{"formula": "cobalt metal", "sg": "No. 194", "case": "nitrogen in an interstitial position, FM order, global-minimum site, CN(N–Co) = 6", "xc": "RPBE", "d_min(N-Co) [angstrom]": 1.86, "distance between the N atom and the closest Co site of the perfect lattice [angstrom]": 1.77}